| Formula | Space group | System | Functional | Remark | Result |
|---|---|---|---|---|---|
| intermetallic LaIrGa3 | I4mm, #107 | - | AM05 | - | DOS within ~0.2 eV of EF 0.589 states/eV per atom |
| intermetallic CoPt8 | I4/mmm, #139 | -0.75% biaxial strain parallel to (001) | HSE06 | doubtful | strain energy Es 1.553 meV per atom; average in-plane stress (σxx + σyy)/2 (tensile > 0) -2.060 GPa |